r2SCAN run on La12Co5Sb (Immm) finished: N(E_F) including spin-orbit coupling = 0.80 per eV per atom
r²SCAN+rVV10 run on CaEuAu2Sb2 (P3m1) finished: N(E_F) including spin-orbit coupling = 0.08 per eV per atom
r2SCAN run on RhPt2B (Pmmn) finished: N(E_F) including spin-orbit coupling = 0.63 per eV per atom, atomisation energy per atom including spin-orbit effects = 5.63 eV per atom
r2SCAN run on NaCa3PtO6 (R-3c) finished: N(E_F) including spin-orbit coupling = 0.33 per eV per atom, atomisation energy per atom including spin-orbit effects = 4.95 eV per atom
r2SCAN run on TaZnAl (Imma) finished: N(E_F) including spin-orbit coupling = 0.08 per eV per atom, atomisation energy per atom including spin-orbit effects = 4.53 eV per atom
r2SCAN run on Ba2PtGaAl2 (P4mm) finished: N(E_F) including spin-orbit coupling = 0.42 per eV per atom
r2SCAN run on La2Au5Si3 (Ibam) finished: N(E_F) including spin-orbit coupling = 0.42 per eV per atom
r2SCAN run on Y3MgAu2 (P4/mmm) finished: N(E_F) including spin-orbit coupling = 0.66 per eV per atom
r2SCAN run on Pt2Cu3Zn6 (P1) finished: N(E_F) including spin-orbit coupling = 0.25 per eV per atom, atomisation energy per atom including spin-orbit effects = 3.06 eV per atom
r2SCAN run on Pd8GaBi2 (C2/m) finished: N(E_F) including spin-orbit coupling = 0.37 per eV per atom
r2SCAN run on TaNbW2B4 (Pmm2) finished: N(E_F) including spin-orbit coupling = 0.35 per eV per atom, atomisation energy per atom including spin-orbit effects = 7.36 eV per atom
r2SCAN run on Sc10Bi3Sb3 (P-62m) finished: N(E_F) including spin-orbit coupling = 0.60 per eV per atom
r2SCAN run on Ti2RhAu (P4/mmm) finished: N(E_F) including spin-orbit coupling = 0.69 per eV per atom
r2SCAN run on LaAg2IrO6 (P21/c) finished: N(E_F) including spin-orbit coupling = 0.43 per eV per atom
r2SCAN run on Bi6AuO12 (R-3) finished: N(E_F) including spin-orbit coupling = 0.52 per eV per atom
r2SCAN run on FrCs8 (I4/mmm) finished: N(E_F) including spin-orbit coupling = 1.28 per eV per atom
r2SCAN run on Sr2TiPd3Sb4 (P-4m2) finished: N(E_F) including spin-orbit coupling = 0.29 per eV per atom
r2SCAN run on Ni2Ir (Pnma) finished: N(E_F) including spin-orbit coupling = 1.19 per eV per atom, atomisation energy per atom including spin-orbit effects = 5.15 eV per atom
r2SCAN run on Ag4AuZn10 (C2/m) finished: N(E_F) including spin-orbit coupling = 0.29 per eV per atom
r²SCAN+rVV10 run on Cs3Tl2AgBr9 (P-3m1) finished: N(E_F) including spin-orbit coupling = 0.09 per eV per atom
r2SCAN run on Sc3Ag3Au2 (P-62m) finished: N(E_F) including spin-orbit coupling = 0.50 per eV per atom
r²SCAN+rVV10 run on La3Y4Te8 (C2/m) finished: N(E_F) including spin-orbit coupling = 0.50 per eV per atom
r2SCAN run on Ba2IrGa3 (P63/mmc) finished: N(E_F) including spin-orbit coupling = 0.59 per eV per atom
r2SCAN run on NaPd3Sn2 (P6mm) finished: N(E_F) including spin-orbit coupling = 0.51 per eV per atom